Relaxed structures from a DFT study of Si on In's site next to a vacancy of P in InP (F-43m)

They can include metastable forms and reference structures, such as a clean host or a free molecule. Learned potentials proposed many of the starting structures, and made any amorphous part.

A periodic cell (In127P127Si, charge +1, net moment 1 μB), relaxed in r2SCAN:
255
Lattice="-11.8135 11.8135 11.8135 11.8135 -11.8135 11.8135 11.8135 11.8135 -11.8135" pbc="T T T"
P 10.331 10.334 -7.382
P 7.38 13.293 -7.38
In 5.905 5.903 -5.891
In 11.804 5.913 -5.907
In 14.744 8.848 -5.894
In 8.854 8.858 -5.899
P 7.392 4.425 -4.409
P 13.295 4.441 -4.438
P 10.332 7.38 -4.418
P 7.37 10.34 -4.434
P 10.33 13.292 -4.432
In 11.792 2.994 -2.972
In 14.764 5.915 -2.95
In 5.901 8.858 -2.951
In 11.804 8.877 -2.958
In 8.849 11.815 -2.957
In 5.865 14.762 -2.991
In 17.725 2.951 -2.945
In 2.969 5.902 -2.947
In 8.864 5.895 -2.926
In 6.008 2.942 -2.848
P 1.484 1.475 -1.472
P 13.322 1.533 -1.509
P 19.198 1.474 -1.47
P 4.451 4.422 -1.461
P 16.251 4.441 -1.482
P 7.385 7.384 -1.47
P 13.305 7.421 -1.492
P 4.405 10.343 -1.503
P 10.329 10.346 -1.476
P 7.355 13.295 -1.502
P 4.424 16.247 -1.485
P 1.49 19.202 -1.48
P 10.353 4.427 -1.442
P 7.569 1.537 -1.296
In 17.723 -0.002 0.005
In 2.956 2.954 0.004
In 14.786 2.994 0.022
In 0.005 5.914 -0.004
In 5.955 5.868 0.012
In 11.842 5.941 -0.029
In 2.966 8.847 -0.005
In 8.863 8.862 0.007
In 0.006 11.81 0.004
In 5.891 11.812 -0.018
In 2.95 14.766 -0.006
In 8.849 14.752 -0.012
In 0.004 17.727 -0.005
In 5.907 17.717 -0.003
In 5.992 0.05 0.055
In 9.237 2.868 0.311
P 13.275 -1.473 1.506
P 4.431 1.47 1.485
P 16.242 1.479 1.474
P 22.149 1.475 1.474
P 1.481 4.432 1.476
P 7.466 4.378 1.478
P 13.256 4.427 1.46
P -1.474 7.381 1.48
P 4.457 7.362 1.47
P 10.338 7.38 1.475
P 16.231 7.38 1.481
P 1.485 10.324 1.474
P 7.376 10.345 1.468
P -1.475 13.289 1.478
P 4.422 13.285 1.47
P 1.478 16.247 1.473
P 7.376 16.229 1.47
P 1.473 22.148 1.472
P 7.47 -1.397 1.666
In 11.503 2.868 2.575
In 11.729 -2.932 2.942
In 5.969 2.906 2.92
In -0.004 2.958 2.949
In 14.739 5.895 2.949
In 5.903 8.868 2.948
In -0.008 20.675 2.95
In 5.89 -2.975 3.006
In 17.713 -2.944 2.958
In 2.94 -0.003 2.951
In 14.745 0.047 2.969
In 20.67 0 2.954
In 17.72 2.956 2.956
In -2.956 5.913 2.96
In 2.987 5.882 2.95
In 8.843 5.923 2.97
In 0.012 8.849 2.955
In 11.806 8.862 2.95
In -2.955 11.814 2.957
In 2.948 11.812 2.951
In 8.862 11.811 2.951
In -0.003 14.773 2.953
In 5.9 14.754 2.95
In 2.953 17.723 2.953
Si 8.75 -0.119 3.062
P 13.109 1.537 4.244
P 10.147 -1.397 4.343
P 7.477 1.289 4.336
P 10.335 4.378 4.347
P 13.243 -4.386 4.42
P 19.187 -4.429 4.437
P 4.404 -1.487 4.437
P 16.22 -1.46 4.419
P 1.473 1.481 4.425
P -1.48 4.433 4.434
P 4.484 4.383 4.414
P 16.222 4.425 4.421
P -4.437 7.385 4.44
P 1.495 7.363 4.426
P 7.377 7.404 4.436
P 13.283 7.384 4.428
P -1.474 10.329 4.429
P 4.424 10.338 4.431
P 10.345 10.345 4.437
P -4.434 13.293 4.433
P 1.47 13.288 4.428
P 7.384 13.288 4.429
P -1.482 16.247 4.43
P 4.424 16.236 4.425
P 1.469 19.195 4.425
In 11.758 0.05 5.821
In 8.893 2.906 5.844
In 14.661 2.942 5.805
In 8.807 -2.975 5.923
In 14.752 -2.94 5.901
In 5.899 -0.052 5.914
In -0.008 0.006 5.9
In 17.705 0.006 5.903
In 2.964 2.949 5.893
In -2.96 2.963 5.914
In 0.005 5.904 5.907
In 5.917 5.899 5.896
In 11.801 5.868 5.858
In 17.704 5.903 5.908
In -2.958 8.869 5.913
In 2.956 8.85 5.905
In 8.865 8.868 5.91
In 14.765 8.858 5.912
In -5.904 11.82 5.922
In -0.006 11.812 5.904
In 5.91 11.808 5.904
In -2.956 14.77 5.907
In 2.944 14.765 5.902
In 8.863 14.754 5.913
In 5.89 17.694 5.923
P 13.231 -1.448 7.314
P 16.177 1.492 7.319
P 7.399 4.383 7.329
P 13.298 -7.38 7.389
P 4.429 -4.43 7.384
P 10.337 -4.422 7.371
P 16.232 -4.421 7.378
P 1.471 -1.465 7.38
P 7.376 -1.487 7.409
P 4.448 1.474 7.365
P 10.328 1.47 7.382
P -4.44 4.443 7.394
P 1.485 4.424 7.376
P 13.274 4.422 7.362
P -7.378 7.392 7.395
P -1.485 7.382 7.389
P 4.435 7.372 7.378
P 10.343 7.362 7.356
P 1.472 10.333 7.386
P 7.382 10.338 7.389
P -4.419 10.354 7.407
P -1.475 13.293 7.385
P 4.435 13.298 7.378
P 7.388 16.236 7.389
P -7.319 13.306 7.45
In 11.814 -2.94 8.846
In 14.734 0.004 8.819
In 5.92 2.949 8.849
In 8.863 5.881 8.826
In 14.76 5.901 8.844
In 11.818 8.847 8.847
In 2.976 11.802 8.838
In 11.819 -8.861 8.863
In 8.86 -5.904 8.86
In 5.894 -2.965 8.883
In 2.961 0.001 8.852
In 8.862 -0.003 8.873
In 0.002 2.949 8.852
In 11.809 2.954 8.857
In -2.964 5.922 8.886
In 2.959 5.898 8.854
In 0.003 8.844 8.857
In -5.901 8.873 8.875
In 5.909 8.85 8.857
In -8.819 11.817 8.893
In 8.862 11.811 8.865
In -2.969 11.861 8.882
P 10.341 -7.38 10.335
P 7.388 -4.432 10.344
P 13.293 -4.425 10.323
P 4.433 -1.465 10.342
P 10.341 -1.479 10.34
P 1.483 1.479 10.33
P 7.388 1.481 10.34
P 13.285 1.475 10.33
P -1.482 4.422 10.333
P 4.437 4.424 10.328
P 10.337 4.432 10.332
P 1.473 7.374 10.34
P 7.387 7.363 10.318
P 4.427 10.333 10.342
P 10.339 10.324 10.328
P -4.42 7.427 10.383
P -1.506 10.341 10.352
P -7.315 10.365 10.396
In 0.184 11.689 11.63
In 8.86 -8.854 11.816
In 5.907 -5.901 11.823
In 8.863 -2.952 11.821
In 2.958 -2.937 11.822
In 0.004 0.001 11.809
In 5.913 0.006 11.821
In 2.962 2.949 11.812
In 8.864 2.958 11.817
In 0.004 5.881 11.81
In 5.906 5.904 11.808
In 2.957 8.844 11.81
In 8.858 8.849 11.802
In -8.846 8.873 11.813
In 11.809 11.81 11.807
In -2.942 8.881 11.898
P 7.383 -7.38 13.295
P 1.476 -1.468 13.298
P 7.381 -1.48 13.296
P -1.475 1.477 13.288
P 4.432 1.478 13.297
P 1.48 4.422 13.295
P 7.38 4.433 13.293
P -1.486 7.346 13.299
P -7.372 7.392 13.29
P 4.424 7.382 13.298
P 10.333 7.381 13.287
P 7.384 10.329 13.287
In 5.899 -2.956 14.773
In 2.957 0.002 14.778
In 0.012 2.938 14.778
In 5.899 2.963 14.773
In -2.964 5.868 14.777
In 2.927 5.922 14.777
In 8.853 5.913 14.769
P 4.433 -1.474 16.257
P 1.501 1.482 16.271
P -1.47 4.416 16.251
P 4.419 4.443 16.253
P -4.44 7.348 16.253
In 0.018 -0.002 17.735
In 0.002 5.903 17.72
In 2.99 2.949 17.762
P 1.503 -1.47 19.221
P -1.471 1.472 19.205

A periodic cell (In127P127Si), relaxed in r2SCAN:
255
Lattice="-11.8135 11.8135 11.8135 11.8135 -11.8135 11.8135 11.8135 11.8135 -11.8135" pbc="T T T"
P 10.333 10.338 -7.388
In 5.905 5.901 -5.887
In 11.805 5.915 -5.906
In 8.853 8.866 -5.907
In 14.753 8.855 -5.9
P 7.392 4.426 -4.404
P 13.295 4.441 -4.435
P 10.333 7.394 -4.428
P 7.365 10.343 -4.437
P 10.331 13.291 -4.435
In 11.787 3 -2.965
In 14.765 5.92 -2.952
In 5.899 8.86 -2.951
In 11.807 8.885 -2.963
In 8.847 11.817 -2.96
In 5.855 14.759 -2.999
In 17.723 2.951 -2.942
In 2.973 5.898 -2.943
In 8.868 5.911 -2.937
In 6.031 2.935 -2.822
P 1.49 1.475 -1.466
P 13.299 1.529 -1.486
P 19.196 1.473 -1.466
P 4.456 4.421 -1.456
P 16.248 4.441 -1.481
P 10.353 4.454 -1.46
P 7.382 7.388 -1.47
P 13.31 7.434 -1.497
P 4.401 10.347 -1.506
P 10.327 10.348 -1.477
P 7.351 13.297 -1.505
P 4.419 16.242 -1.488
P 1.491 19.202 -1.481
P 7.596 1.549 -1.261
In 17.717 -0.002 0.009
In 2.974 2.945 0.015
In 14.778 3 0.026
In 0.009 5.911 -0.003
In 5.96 5.867 0.02
In 11.85 5.949 -0.037
In 2.965 8.848 -0.006
In 8.863 8.862 0.008
In 0.003 11.808 -0.002
In 5.889 11.812 -0.02
In 2.943 14.763 -0.01
In 8.845 14.753 -0.012
In 5.9 17.715 -0.002
In 0.002 23.622 -0.003
In 6.031 0.023 0.082
In 9.291 2.908 0.35
P 13.27 -1.489 1.518
P -1.476 1.475 1.475
P 4.452 1.466 1.487
P 16.236 1.48 1.476
P 1.487 4.431 1.476
P 7.46 4.382 1.484
P 13.273 4.454 1.461
P -1.473 7.381 1.479
P 4.456 7.367 1.47
P 10.338 7.381 1.475
P 1.482 10.326 1.474
P 7.374 10.347 1.469
P -1.476 13.289 1.476
P 4.419 13.286 1.47
P 1.472 16.243 1.472
P 7.375 16.229 1.471
P 7.479 -1.405 1.693
In 11.463 2.908 2.522
Si 8.957 0.014 2.857
In 6.003 2.879 2.948
In 0.002 2.957 2.949
In 14.75 5.911 2.945
In -0.002 20.675 2.948
In 5.907 -2.966 2.987
In 11.706 -2.924 2.978
In 17.706 -2.943 2.959
In 2.96 -0.005 2.951
In 20.669 0.002 2.952
In 14.724 0.055 2.969
In 17.713 2.958 2.956
In -2.956 5.914 2.961
In 2.994 5.878 2.953
In 8.839 5.923 2.974
In 0.011 8.848 2.956
In 5.9 8.87 2.951
In 11.805 8.862 2.95
In -2.952 11.816 2.958
In 2.944 11.813 2.952
In 8.859 11.813 2.954
In -0.007 14.772 2.953
In 5.898 14.756 2.95
In 2.951 17.72 2.951
P 13.075 1.549 4.217
P 10.121 -1.405 4.334
P 7.519 1.253 4.294
P 13.244 -4.396 4.422
P 19.183 -4.427 4.437
P 4.413 -1.491 4.438
P 16.209 -1.457 4.415
P 1.482 1.48 4.421
P 19.19 1.479 4.431
P -1.479 4.432 4.432
P 4.491 4.379 4.409
P 10.33 4.382 4.353
P 16.217 4.426 4.421
P -4.437 7.386 4.443
P 1.497 7.362 4.426
P 7.374 7.409 4.439
P 13.284 7.388 4.431
P -1.475 10.328 4.432
P 4.42 10.34 4.434
P 10.344 10.347 4.439
P -4.432 13.293 4.437
P 1.465 13.287 4.431
P 7.38 13.288 4.434
P -1.484 16.248 4.432
P 4.421 16.232 4.427
P 1.471 19.195 4.426
In 11.731 0.023 5.782
In 8.865 2.879 5.81
In 14.635 2.935 5.782
In 11.816 -5.912 5.914
In 8.826 -2.966 5.906
In 14.745 -2.943 5.902
In -0.001 0.009 5.895
In 5.94 -0.029 5.873
In 17.696 0.007 5.9
In 2.975 2.947 5.894
In -2.961 2.961 5.911
In 0.006 5.903 5.907
In 5.917 5.894 5.897
In 11.793 5.867 5.853
In 17.7 5.901 5.908
In -2.96 8.871 5.921
In 2.953 8.851 5.91
In 8.863 8.87 5.913
In 14.764 8.86 5.914
In -5.9 11.82 5.931
In -0.009 11.811 5.91
In 5.903 11.81 5.91
In -2.956 14.772 5.914
In 2.942 14.765 5.904
In 8.863 14.756 5.915
In 5.894 17.695 5.919
P 13.224 -1.444 7.306
P 16.164 1.496 7.307
P 7.404 4.379 7.322
P 13.301 -7.385 7.394
P 4.43 -4.431 7.383
P 10.332 -4.431 7.376
P 16.231 -4.421 7.378
P 1.474 -1.461 7.376
P 7.375 -1.491 7.4
P 4.459 1.465 7.354
P 10.326 1.466 7.361
P -4.441 4.44 7.392
P 1.487 4.421 7.374
P 13.27 4.421 7.357
P -7.379 7.392 7.395
P -1.486 7.377 7.39
P 4.434 7.371 7.379
P 10.343 7.367 7.358
P 1.467 10.331 7.393
P 7.379 10.34 7.394
P -4.415 10.356 7.418
P -1.476 13.293 7.391
P 4.426 13.296 7.387
P 7.386 16.232 7.392
P -7.307 13.309 7.463
In 11.813 -2.944 8.837
In 2.97 0.007 8.843
In 14.726 0.002 8.809
In 5.92 2.947 8.838
In 11.798 2.945 8.84
In 8.861 5.878 8.819
In 14.756 5.898 8.84
In 11.819 8.848 8.848
In 11.823 -8.864 8.87
In 8.862 -5.908 8.862
In 5.9 -2.959 8.874
In 8.863 -0.005 8.853
In 0.003 2.949 8.852
In -2.967 5.918 8.888
In 2.957 5.897 8.856
In -0.004 8.841 8.864
In -5.902 8.871 8.882
In 5.904 8.851 8.86
In -8.81 11.816 8.901
In 2.96 11.808 8.853
In 8.861 11.813 8.869
In -2.969 11.869 8.902
P 10.341 -7.384 10.341
P 7.387 -4.432 10.342
P 13.294 -4.425 10.322
P 4.437 -1.461 10.339
P 10.34 -1.48 10.333
P 1.485 1.477 10.328
P 7.392 1.48 10.332
P 13.279 1.475 10.323
P -1.481 4.42 10.334
P 4.439 4.421 10.326
P 10.338 4.431 10.326
P 1.471 7.369 10.343
P 7.387 7.362 10.316
P 4.42 10.331 10.346
P 10.34 10.326 10.332
P -4.422 7.417 10.382
P -1.518 10.324 10.357
P -7.306 10.369 10.403
In 0.166 11.662 11.648
In 8.86 -8.856 11.82
In 5.906 -5.898 11.821
In 8.865 -2.952 11.815
In 2.963 -2.928 11.82
In 0.004 0.003 11.809
In 5.918 0.009 11.815
In 2.961 2.949 11.811
In 8.864 2.957 11.811
In -0.006 5.886 11.819
In 5.906 5.903 11.808
In 11.817 5.911 11.804
In 2.949 8.841 11.817
In 8.857 8.848 11.802
In -8.837 8.869 11.814
In -2.978 8.889 11.921
P 7.381 -7.379 13.297
P 4.428 -4.419 13.294
P 1.477 -1.465 13.3
P 7.387 -1.475 13.293
P -1.476 1.478 13.29
P 4.435 1.478 13.295
P 1.479 4.42 13.295
P 7.381 4.432 13.292
P -7.376 7.382 13.294
P -1.488 7.352 13.301
P 4.423 7.377 13.299
P 10.334 7.381 13.286
P -10.334 10.334 13.287
P 7.382 10.328 13.288
In 5.907 -2.947 14.774
In 2.96 0.003 14.78
In 0.012 2.94 14.781
In 5.902 2.961 14.774
In -2.967 5.877 14.78
In 2.926 5.918 14.781
In 8.853 5.914 14.769
P 4.437 -1.47 16.261
P 1.505 1.483 16.276
P -1.471 4.416 16.252
P 4.421 4.44 16.254
P -4.445 7.344 16.258
In 0.02 -0.001 17.738
In 2.998 2.946 17.771
P 1.506 -1.466 19.226
P -1.47 1.472 19.208
